DFT results

| Compound | Space group | Method | L* | CIELAB red-green coordinate a* | b* coordinate in CIELAB colour space | CIELAB chroma C* |
|---|---|---|---|---|---|---|
| Nb2V3Ge | P63/mmc | DFT-r2SCAN | 81 | 2 | 2 | 3 |
| monoclinic Ba2Ga3Bi2 | C2/m | r²SCAN+rVV10 | 75 | 0.00 | -1 | 1 |
| tetragonal BaMgAgSb2 | I-4m2 | r²SCAN+rVV10 | 70 | -1 | -7 | 7 |
| orthorhombic NiSi2P3 | Imm2 | DFT-r2SCAN | 71 | -2 | -5 | 5 |